Relaxed structures from a DFT study of these cases:
- tetrakis(dimethylamido)hafnium adsorbed on a full inhibitor layer of pyridine (bound by pyridine → C5H4N* + H*; 2.0 per nm²) on amorphous MoO3 with 4.1 OH per nm² (a model of molybdenum's native oxide)
- the reaction Hf(NMe2)4 → Hf(NMe2)3* + NMe2* (Hf(NMe2)4 = tetrakis(dimethylamido)hafnium) at a full inhibitor layer of pyridine (bound by pyridine → C5H4N* + H*; 2.0 per nm²) on amorphous MoO3 with 4.1 OH per nm² (a model of molybdenum's native oxide)
- the reaction [C5H4N]H* + Hf(NMe2)4 → [C5H4N]Hf(NMe2)3* + HNMe2 (Hf(NMe2)4 = tetrakis(dimethylamido)hafnium) at a full inhibitor layer of pyridine (bound by pyridine → C5H4N* + H*; 2.0 per nm²) on amorphous MoO3 with 4.1 OH per nm² (a model of molybdenum's native oxide)
- the reaction O-H* + Hf(NMe2)4 → O-Hf(NMe2)3* + HNMe2 (Hf(NMe2)4 = tetrakis(dimethylamido)hafnium) at a full inhibitor layer of pyridine (bound by pyridine → C5H4N* + H*; 2.0 per nm²) on amorphous MoO3 with 4.1 OH per nm² (a model of molybdenum's native oxide)
- tetrakis(dimethylamido)hafnium adsorbed on a full inhibitor layer of pyridine (bound by pyridine → C5H4N* + H*; 2.0 per nm²), less one molecule per cell, on amorphous MoO3 with 4.1 OH per nm² (a model of molybdenum's native oxide)
- the reaction Hf(NMe2)4 → Hf(NMe2)3* + NMe2* (Hf(NMe2)4 = tetrakis(dimethylamido)hafnium) at a full inhibitor layer of pyridine (bound by pyridine → C5H4N* + H*; 2.0 per nm²), less one molecule per cell, on amorphous MoO3 with 4.1 OH per nm² (a model of molybdenum's native oxide)
- the reaction [C5H4N]H* + Hf(NMe2)4 → [C5H4N]Hf(NMe2)3* + HNMe2 (Hf(NMe2)4 = tetrakis(dimethylamido)hafnium) at a full inhibitor layer of pyridine (bound by pyridine → C5H4N* + H*; 2.0 per nm²), less one molecule per cell, on amorphous MoO3 with 4.1 OH per nm² (a model of molybdenum's native oxide)
- the reaction O-H* + Hf(NMe2)4 → O-Hf(NMe2)3* + HNMe2 (Hf(NMe2)4 = tetrakis(dimethylamido)hafnium) at a full inhibitor layer of pyridine (bound by pyridine → C5H4N* + H*; 2.0 per nm²), less one molecule per cell, on amorphous MoO3 with 4.1 OH per nm² (a model of molybdenum's native oxide)

They can include metastable forms and reference structures, such as a clean host or a free molecule. Learned potentials proposed many of the starting structures, and made any amorphous part.

A slab (C18H40HfMo24N6O75, net moment 2 μB), relaxed in r2SCAN+rVV10 with the first 43 atoms held:
164
Lattice="13 0 0 -6.5 11.2583 0 0 0 30" pbc="T T F"
O -2.151 4.494 6
O -0.95 9.185 7.229
O 8.567 1.091 7.396
Mo -2.117 4.834 7.626
O -1.539 6.527 7.747
O 6.435 5.624 7.984
O 9.152 5.327 8.115
O -0.499 4.087 8.322
O 10.257 3.019 8.43
O 5.813 8.746 8.506
O 2.169 2.164 8.592
O 3.189 4.625 8.637
Mo -1.074 8.255 8.609
O 0.763 7.199 8.722
Mo 8.963 1.84 8.828
O 2.924 8.847 8.979
O 7.749 3.328 9.081
Mo 7.602 5.463 9.164
O -2.623 8.65 9.317
O 4.824 2.537 9.488
Mo 2.947 3.269 9.6
O 0.022 9.267 9.84
O 9.829 0.616 9.915
O -0.38 1.605 9.937
O 7.693 7.056 9.885
Mo 1.635 8.255 9.87
Mo -0.291 3.282 9.985
O -5.095 9.765 10.029
O 7.378 1.193 10.089
Mo 6.277 8.704 10.109
O -2.503 11.09 10.23
Mo 6.331 2.698 10.397
O 1.331 3.843 10.587
O 6.424 4.612 10.554
O -1.199 6.78 10.633
O 5.244 7.024 10.683
O 5.21 9.742 10.908
Mo -3.538 9.984 10.949
O 9.081 5.018 10.977
O -1.529 3.874 11.064
O 2.178 7.141 11.236
O 3.85 4.557 11.278
O 2.118 9.838 11.312
Mo 9.012 0.251 11.643
O 2.902 2.082 11.594
O 9.045 2.481 11.686
Mo 4.927 5.747 11.898
O -2.696 8.597 12.006
O 5.896 2.302 12.076
Mo 9.734 4.019 12.23
Mo -1.446 7.29 12.241
O 7.279 8.205 12.298
O -4.143 10.893 12.327
O 10.372 0.241 12.61
O 0.197 7.893 12.664
O 7.635 0.503 12.914
O -2.008 5.787 12.999
O 6.12 5.156 13.111
O 3.851 6.621 13.116
Mo 1.945 7.024 13.153
Mo 2.762 1.727 13.289
O 11.208 2.919 13.369
O 1.239 5.535 13.505
O 0.883 2.331 13.648
O 4.404 0.662 13.69
Mo 6.186 1.314 13.729
O 8.809 4.393 13.679
O 3.472 3.091 13.979
Mo 7.21 8.295 14.025
H -1.239 5.11 14.514
O -1.679 8.115 14.457
O 5.715 9.069 14.495
Mo -0.689 2.381 14.638
O 2.012 8.024 14.57
O 6.613 2.792 14.662
O -4.398 9.151 14.735
O 12.009 0.704 14.812
O 7.425 6.67 14.823
H 2.81 9.41 14.75
Mo 6.871 4.693 14.946
H 1.554 4.299 15.021
O 3.256 10.255 15.032
O 2.152 0.633 15.055
H -2.163 10.731 15.178
O -1.183 4.527 15.299
O 0.036 11.204 15.255
H 8.791 6.592 15.581
O 5.543 4.976 15.908
H 3.008 6.09 15.937
O 10.58 2.58 15.994
O -3.307 6.552 16.028
Mo -2.372 8.275 16.016
O -2.449 10.283 16.012
C 1.726 4.382 16.078
Mo 4.747 10.191 16.111
O 8.267 4.37 16.242
H 0.726 9.11 16.218
C 0.689 11.141 16.346
O 0.325 2.516 16.427
Mo 10.13 4.466 16.399
Mo -4.49 10.768 16.384
H 10.42 1.781 16.541
O 6.794 10.331 16.531
C 2.525 5.375 16.591
H 7.48 1.971 16.754
N 0.946 9.891 16.83
C 1.131 3.438 16.923
O 4.512 8.784 17.022
C 7.63 0.968 17.131
O -1.131 7.922 17.094
O 10.883 0.222 17.197
H 3.682 2.569 17.171
O -3.928 8.935 17.303
H 5.042 1.472 17.431
H -4.652 8.333 17.51
O 2.217 0.492 17.795
H 5.192 3.194 17.831
C 4.503 2.337 17.851
O -2.436 4.607 18.002
C 2.718 5.437 17.969
C 1.507 9.64 18.031
H -0.2 0.888 18.214
N 1.402 3.428 18.251
H 1.638 8.596 18.276
C 8.193 0.729 18.359
H 3.335 6.202 18.422
C 2.157 4.444 18.737
C 1.873 10.679 18.839
H 8.498 1.572 18.969
N -0.137 0.876 19.232
N 4.033 2.07 19.194
H -1.146 2.724 19.244
H 6.933 10.104 19.323
H 5.171 10.377 19.285
H 10.805 1.307 19.443
H -2.402 10.604 19.408
Hf 2.09 1.594 19.718
C 11.772 1.743 19.709
C 6.125 10.747 19.671
H 5.839 1.168 19.826
H 2.343 4.406 19.803
H 2.319 10.484 19.803
C 5.144 1.973 20.112
H 5.728 2.907 20.137
H -3.286 9.249 20.128
C -2.869 10.248 20.328
H 0.068 3.941 20.615
H 11.84 1.846 20.792
H 6.109 10.72 20.76
N -3.891 11.174 20.782
H 4.8 1.763 21.126
H -2.081 10.121 21.087
N 1.604 2.718 21.393
C 0.627 3.779 21.535
H 1.111 4.735 21.796
H -4.974 9.707 21.862
C -4.495 10.689 22.003
H -0.093 3.565 22.34
H 1.25 0.13 22.367
H 3.121 1.831 22.556
C 2.407 2.652 22.602
H 2.97 3.585 22.765
H -3.743 10.56 22.797
H 1.778 2.499 23.493
